DFT results

Calculations on TaNb2P3 in P3m1 with PET-MAD-S 1.6 (machine-learned potential) yield a formation energy of -0.22 eV/atom. With r2SCAN+rVV10, we obtain for tetragonal barium titanate a formation energy of -3.49 eV/atom. In the lab, BaTiO3 (P4mm) shows a formation enthalpy of -394.8 kcal/mol.